## rhombohedral YGd3O6 in R-3, rhombohedral, (21-31) surface plane
r2SCAN+rVV10 results
γ_surf: 1.41 J/m^2